Simulation summary

crystal, space group, system, method, remark, result
pristine copper (100) substrate, -, "C atom (bonded to O and 2 C, and to Cu of the surface; one of 2 alike) of intact adsorbed acetylacetone (enol), θ = 0.99 nm⁻²", r2SCAN+rVV10, -, internuclear distance of the carbon-oxygen bond 1.42 Å; minimum C–C bond length 1.45 Å; length of the longest carbon–carbon bond 1.51 Å; C–Cu bond length to the surface 2.06 Å; z coordinate relative to the highest non-hydrogen atom of the slab without adsorbate 2.0 Å
pristine aluminum (111) substrate, -, "C atom (in C6MoO5; bonded to O and Mo; one of 5 alike) of reacted Mo(CO)6 (split into C6MoO5 (on Al) and O (on Al)), θ = 0.91 nm⁻²", r2SCAN+rVV10, other products may be lower, internuclear distance of the carbon-oxygen bond 1.15 Å; internuclear distance of the carbon-molybdenum bond 2.04 Å; z coordinate relative to the highest non-hydrogen atom of the slab without adsorbate 3.3 Å
monoclinic zirconia, P2_1/c, "C–Mg complex (C(O)–Mg(Zr)), net charge 0, oxygen site of coordination number 3, defect symmetry C1", RPBE at r2SCAN's lattice, -, C–O bond length at the defect 1.320 Å
pristine (010) facet of Pnma NiSi (smallest lattice constant b), -, "C atom (bonded to O and Ni) of intact adsorbed Ni(CO)4, θ = 0.89 nm⁻²", r2SCAN+rVV10, "the thin slab distorts; the surface is metastable, as it has a lower form; partly dissociated, with a bond stretched by over 18%; at best metastable, as a reacted form is lower", internuclear distance of the carbon-oxygen bond 1.14 Å; internuclear distance of the carbon-nickel bond 1.77 Å; z coordinate relative to the highest non-hydrogen atom of the slab without adsorbate 3.9 Å